Simulation summary

| Formula | Symmetry | Case | Functional | Remark | Result |
|---|---|---|---|---|---|
| In2Al2PAs3 | R3m, #160 | - | optB86b-vdW | doubtful: it includes the strain energy of another functional's geometry | formation energy -0.33 eV/atom |
| Hg3ZnSTe3 | R3m, #160 | - | PBEsol | without LO-TO splitting | highest zone-center phonon 247 cm-1 |
| YNbN2 | P6_3/mmc, #194 | - | optB88-vdW | - | calculated band gap 0.00 eV |
| ordered Cs0.75Rb1.25Se | Pm, #6 | on the lattice of Cs3Rb5Te4 | HSE06 | without LO-TO splitting | highest zone-center phonon 102 cm-1 |
| MnHgS2 | Pmc2_1, #26 | - | LDA | not the ground state | magnetic moment 1.25 μB/atom |
| Sm2SbO2 | I4/mmm, #139 | - | HSE06 | - | density of states within about 0.2 eV of the Fermi level 0.133 states/eV per atom; spin polarisation near the Fermi level 7.22 %; largest spin moment on one atom 4.894 μB |
| MgB2GeO6 | R-3, #148 | - | r2SCAN | - | formation energy -2.48 eV/atom |
| Sn2S2SeTe | P3m1, #156 | - | rVV10 | - | bulk modulus 32 GPa |
| Zn2SnSiAs4 | I-42m | -1.6% biaxial strain in the (001) plane | PET-OMAD-S (machine-learned potential) | - | energy relative to the unstrained cell 3.364 meV/atom; mean in-plane stress, positive in tension -1.511 GPa |
| Na2Fe2OTe2 | I4/mmm, #139 | - | EV93 | - | density of states within about 0.2 eV of the Fermi level 0.398 states/eV per atom; spin polarisation near the Fermi level -67.79 %; largest spin moment on one atom 3.440 μB |
| InAl3Sb2As2 | Cm, #8 | -1.6% biaxial strain in the (010) plane | r2SCAN | - | lattice constant a 13.96 Å; lattice constant b 4.299 Å; lattice constant c 7.247 Å; density 4.567 g/cm³; mean distance to the nearest neighbour 2.532 Å; shortest distance from Sb to its first shell of neighbours 2.577 Å |
| SrCuSi | P4/nmm, #129 | - | r2SCAN | - | density of states within about 0.2 eV of the Fermi level 0.443 states/eV per atom; Drude plasma energy (mean over directions) 4.127 eV; Drude plasma energy (in the basal plane) 4.947 eV; Drude plasma energy (along c) 1.467 eV; resistivity times mean free path, ρλ (mean over directions) 16.94 10⁻¹⁶ Ω m²; resistivity times mean free path, ρλ (in the basal plane) 11.84 10⁻¹⁶ Ω m² |
| In3PSb2 | I-4m2, #119 | on the lattice of In3AsSb2 | r2SCAN | - | calculated band gap 0.00 eV |
| Pt5Sn | C2/m, #12 | - | HSE06 | - | lowest optical phonon at the zone centre (negative if imaginary) 63.20 cm⁻¹ |
| GaAl4P2As3 | I-4m2, #119 | - | rev-vdW-DF2 | - | hole mass (harmonic mean over directions) 0.247 m_e |
| LaAgCdSb2 | P3m1, #156 | at 3 GPa | PBEsol | - | lowest optical phonon at the zone centre (negative if imaginary) 46.32 cm⁻¹ |